Calculated properties

r2SCAN run on Ti5Mn7 in P-3m1 finished: heat of formation = -0.10 eV/atom
PBEsol+DMFT at 600 K with a fixed double counting run on ScFeGe in P-62m finished: proportion of states on the magnetic ions at the poorer edge of the DMFT band gap, defined as 0 if the gap is absent or set by a broad band = 0.00 %
r2SCAN run on Ca3Mn2O7 in I4/mmm finished: maximum magnetic moment on an individual atom = 2.36 Bohr magnetons, saturation magnetisation μ_0M_s = 0.00 T, energetic preference for ferromagnetism over the lowest-lying alternative ordering = -89 meV per magnetic atom
r2SCAN run on (10-10) Ca2Pt6Si3 surface in P-62m finished: surface energy = 1.23 J m-2